Computed values

r2SCAN+rVV10 predicts that a sheet of CrSBr (Pmmn, orthorhombic) (1-layer) has an IP of 6.55 eV. LDA predicts that the (0001) surface of α-quartz BeF2 (P3121) (7.0 Å film) has an IP of 9.25 eV. r2SCAN0 gives the (100) surface of SrCu2S2 (I4/mmm) (11.2 Å film) an IP of 4.67 eV. MS2 predicts that the (110) zinc-blende AlP surface (F-43m, cubic) (11.7 Å thick film) has an IP of 6.05 eV.